## amorphous SiO2 with 4.1 OH per nm², reaction O-H* + Ru(PhEt)(Et-chd) → O-Ru(PhEt)(Et-chd·H)* (Ru(PhEt)(Et-chd) = (1-ethyl-1,4-cyclohexadiene)(ethylbenzene)ruthenium) at a full inhibitor layer of acetic acid (bound by AcOH + OH* → C2H3O2* + H2O; 3.4 per nm²), 1.45 nm² cell
rev-vdW-DF2//r²SCAN+rVV10 results
remark: not checked against measurements; a spectator ligand has slipped on or left its metal; one patch of a glass that a learned potential made; the slab has a lower form
reaction energy with the products still adsorbed, referenced to the separated reactants: 1.37 eV

## elementary step Ti(CH3)Cl* → Ti(CH3)* + Cl* over the silicon-terminated (021) facet of C49-phase TiSi2 (axis convention a < c < b)
RPBE//rev-vdW-DF2 results
remark: this method puts whole depositions too far uphill
reaction energy E_rxn, non-interacting separate adsorbates: 0.34 eV

## SiCl3N(CH3)2* dissociation to SiCl2N(CH3)2* + Cl* on Si-terminated IrSi(011) (cell axes ordered b < a < c)
RPBE//rev-vdW-DF2 results
remark: not checked against measurements
reaction energy E_rxn, non-interacting separate adsorbates: -1.79 eV

## the reaction IrF6* + AlI3* → IrF5* + AlFI3* on Al/Ir-terminated IrAl(110)
optB88-vdW//rev-vdW-DF2 results
remark: this method puts whole depositions too far uphill; the surface itself rearranges; a bond is so stretched that an adsorbate may be little more than its pieces
reaction energy E_rxn, non-interacting separate adsorbates: -2.82 eV

## Co native oxide surface model: wurtzite CoO(0001), 5.7 OH/nm², all bridging, reaction Ru(tmm)(CO)3 → C7H5O3Ru* + H* (by C-H scission, and then H2O leaves to the gas; Ru(tmm)(CO)3 = tricarbonyl(trimethylenemethane)ruthenium) at a full inhibitor layer of acetic acid (bound by AcOH + OH* → C2H3O2* + H2O; 5.7 per nm²), less one molecule per cell,, surface cell area 1.40 nm²
HSE06-D3(BJ)//r²SCAN+rVV10 results
remark: not checked against measurements
reaction energy with the products still adsorbed, referenced to the separated reactants: 0.47 eV
ΔEr for non-interacting reactants going to non-interacting products: 1.32 eV

## the reaction CHCHC(CCH)CHC* → CHCC(CH)CHC* + CH* on Ru(10-15)
rev-vdW-DF2 results
remark: not checked against measurements
reaction energy E_rxn, non-interacting separate adsorbates: -0.04 eV

## adsorbate-free Ge(001)-(2×1), reaction Si (adatom) + Ge (top layer) → Si (top layer) + Ge (adatom) (an adatom's exchange into the top layer), 2.56 nm² supercell
rev-vdW-DF2//r²SCAN+rVV10 results
remark: not checked against measurements
E_rxn: -0.14 eV
reaction energy to the product, at the best site found: -0.29 eV

## decomposition of adsorbed CH3C to adsorbed CH3 and adsorbed atomic carbon on Ni/Si-terminated NiSi(111)
RPBE//rev-vdW-DF2 results
remark: not checked against measurements; the surface itself rearranges
reaction energy E_rxn, non-interacting separate adsorbates: -0.07 eV

## H loss from cyclo[CH2CH2CH2CH2CH2CH2CH2CH2]* to the surface, giving cyclo[CH2CH2CH2CH2CH2CH2CH2CH]* + H*, on Cu(111)
RPBE//rev-vdW-DF2 results
remark: not checked against measurements
reaction energy E_rxn, non-interacting separate adsorbates: 1.31 eV

## Si0.75Ge0.25(001)-(2×1) at the Si in-plane lattice parameter (ε = −1.0%), otherwise clean, reaction H* + H* → H2(g) (recombinative desorption) at the two atoms of one dimer (Ge-H and Ge-H), 2.36 nm² supercell
HSE06-D3(BJ)//r²SCAN+rVV10 results
remark: not checked against measurements; one random arrangement of the alloy; other bonds change too; the surface rearranged as it relaxed
ΔE_rxn (separated products): 1.25 eV
reaction energy with products still adsorbed: 1.14 eV
desorption energy of the gaseous product: 0.11 eV

## *NH2NH → *NH2N + *H over Ni(111)
RPBE//rev-vdW-DF2 results
remark: not checked against measurements
reaction energy E_rxn, non-interacting separate adsorbates: -0.20 eV

## m-ZrO2(-111), clean surface, etch step *OH + *OH → *O + H2O(g) (H2O forming from OH and a neighbouring OH; once the site has reacted with 2 HBr), 1.33 nm² supercell
rev-vdW-DF2//r²SCAN+rVV10 results
remark: not checked against measurements; the initial surface may have a lower form
reaction energy including product desorption: 2.34 eV
ΔE_rxn (to adsorbed products): 0.71 eV